- K₃LiO₂ (potassium lithium oxide) (space group Pn3̄m): MACE-MPA-0 (machine-learned potential) atomic volume 20.2 Å³ per atom
- TiCo4Ge3 (space group I4/mmm): DFT-r2SCAN (remark: doubtful) formation energy from the elements -0.20 eV per atom
- NbRhAl₂ intermetallic (space group P4/mmm): DFT-r2SCAN lattice parameter a 2.944 Å, cell length c 6.883 Å, density 6.955 g/cm³, average nearest-neighbour interatomic distance 2.632 Å
- Fe₄AsP (space group Imma): PET-OMat-S (machine-learned potential) (remark: not the ground state) G_VRH 55.20 GPa, aggregate Young's modulus Y (VRH) 148.0 GPa, Poisson's ratio νH in the Hill approximation 0.341, longitudinal sound velocity vl (polycrystalline) 5.485 km/s, S-wave velocity of the polycrystalline material 2.696 km/s, Debye temperature derived from elastic moduli 393.7 K
- Na2SiSeO6 (space group R3), +2.25% biaxial strain in the (11-20) plane, other dimensions held: DFT-r2SCAN ε(0) 8.1
- Mg₂CdZnO₄ (magnesium cadmium zinc oxide) (space group Pmmm): DFT-r2SCAN density 5.732 g/cm³, average nearest-neighbour interatomic distance 2.132 Å, lattice parameter a 3.071 Å, cell length b 4.414 Å, cell length c 6.207 Å, avg. NN distance at the Cd site (4 neighbors) 2.248 Å
- K₄Ca₂Cd₂BiSb₃ (space group Fmm2): DFT-PBEsol S-wave velocity of the polycrystalline material 1.738 km/s, Debye temperature derived from elastic moduli 177.5 K
- Ta₅Cu intermetallic (space group P2/m): PBEsol+SOC electronic DOS in a window of about ±0.4 eV centered on the Fermi energy 0.812 states/eV per atom
- Ba₂SrCaS₄ (barium strontium calcium sulfide) (space group P2/m), under uniaxial strain of +1.5% in the [100] direction: DFT-r2SCAN (remark: without LO-TO splitting) ω_max(Γ) 250 1/cm
- Zr3S2Se4 (space group R3), +1% uniaxial strain along [0001]: GFN1-xTB (tight binding) (remark: doubtful: it relaxed to a cell whose proportions differ from the given one's by over 8%) wavenumber of the lowest-lying optical phonon at the Brillouin zone centre (negative if imaginary) 48.55 1/cm
- AgTlSnClF₅ (space group P1): optB88-vdW atomic volume 19.9 Å³ per atom
- Cs₄TeSeS₄ (space group Cm): DFT-r2SCAN atomic volume 36.6 Å³ per atom